We ran r2SCAN on Ba2GaO6Sb (space group No. 225) and found that its average on-site force constant of Ba is 144 N/m, its average on-site force constant of Ga is 182 N/m, its average on-site force constant of Sb is 531 N/m and its average on-site force constant of O is 163 N/m.